First-principles data

r2SCAN+rVV10 gives Cs₂MgTe₂(111) (P4̄m2) a surface energy per unit area of 0.25 J/m^2.
r²SCAN predicts that LiNbO3-type FeInO₃(011̄2) has a surface energy per unit area of 1.27 J/m^2.
r²SCAN predicts that Mn₂Pt₂Al(107) (I4/mmm) has a surface energy per unit area of 1.44 J/m^2.
r2SCAN+rVV10 gives Cr₂Mn(101̄1) (P3̄m1) a surface energy per unit area of 2.17 J/m^2.
r²SCAN gives CaNbO₃(0001) (R3c) a surface energy per unit area of 1.00 J/m^2.
r2SCAN+rVV10 gives CaPb₂SnPo₂Te₂(010) (Pmmm) a surface energy per unit area of 0.36 J/m^2.
r²SCAN predicts that IrCuZn₃(511) (Cmmm) has a surface energy per unit area of 1.23 J/m^2.
PBEsol predicts that the (103) surface of Zn11Sn3Ge4Sb2Te10 (I-4m2) has a surface energy per unit area of 0.48 J/m^2.
r²SCAN gives W₂Re₁₀C₇(0001) (P6̄m2) a surface energy per unit area of 3.66 J/m^2.
r²SCAN gives SrCaCoN₂(100) (C2/m) a surface energy per unit area of 0.74 J/m^2.
r²SCAN gives the (101) surface of Sr4Y4Mn2Fe3Zr3O24 (P21/c) a surface energy per unit area of 1.32 J/m^2.
r²SCAN gives CaBe₄CN₂(101̄2) (P3̄m1) a surface energy per unit area of 0.67 J/m^2.
r²SCAN gives the (001) surface of NaAgMoO4 (Imma) (another cut) (remark: may be polar) a surface energy per unit area of 0.93 J/m^2.
PBEsol gives the (010) surface of Ti4O (Cmce) a surface energy per unit area of 2.33 J/m^2.
r²SCAN gives the (10-11) surface of Cs3Sb2I9 (P-3m1) a surface energy per unit area of 0.09 J/m^2.
r²SCAN gives tetragonal scheelite BVO(101) a surface energy per unit area of 0.42 J/m^2.
r²SCAN predicts that ScMgCBr(0001) (P6₃mc) (remark: may be polar) has a surface energy per unit area of 0.55 J/m^2.
r2SCAN+U gives weberite-type Ag₂NiCrF₇(110) a surface energy per unit area of 0.62 J/m^2.
r²SCAN gives BaCaSi(112̄1) (P6̄2m) a surface energy per unit area of 0.66 J/m^2.
r²SCAN predicts that Ca₅P₃(130) (C2/m) has a surface energy per unit area of 0.84 J/m^2.
r2SCAN+rVV10 gives K₃TlAt₄(101̄0) (P6₃/mmc) a surface energy per unit area of 0.12 J/m^2.
r2SCAN+rVV10 predicts that Ba₅Sb₃(112̄1) (P6₃/mcm) has a surface energy per unit area of 0.62 J/m^2.
r2SCAN+rVV10 predicts that SrSbAs₂(111) (C2/m) has a surface energy per unit area of 0.60 J/m^2.
PBEsol predicts that Sc₃HfIrPt₃BiSb₃(0001) (R3m) (remark: may be polar) has a surface energy per unit area of 1.53 J/m^2.